Within r2SCAN+U, strontium magnesium nickel fluoride (SrMg2NiF8) (Cmmm, orthorhombic) is found to have a number of electrons in occupied 3d states per Ni atom of 8.1, an occupied Ni 3d band centre relative to the VBM of -1.41 eV, a number of electrons in occupied 2p states per F atom of 5.8 and an occupied F 2p band centre relative to the VBM of -2.38 eV.